DFT results

Formula  Symmetry  Functional  E_f [eV per atom]
Rb2KV3Cl18  #44  PBEsol  -1.29
HfZrMoO6  #8  r2SCAN  -3.18